Q: What does r²SCAN give for a-Al₀.₇₂Hf₀.₁₂Zr₀.₀₉Y₀.₀₇O₁.₆ (remark: a learned potential made the glass)?
A: The static relative permittivity is 11.781.

Task: estimate the r2SCAN with HSE06's shift result for a-As₀.₃Ge₀.₃Te₀.₂₈Se₀.₁₂ (remark: a learned potential made the glass).
Answer: refractive index at 1550 nm 4.104